First-principles data

Formula & Symmetry & Functional & Theoretical band gap [eV] \\
\hline
TlPaVO$_5$ & C2/c, monoclinic & HSE & 2.22 \\
TlAcI & P$\bar{3}$m1, trigonal & HSE & 0.60 \\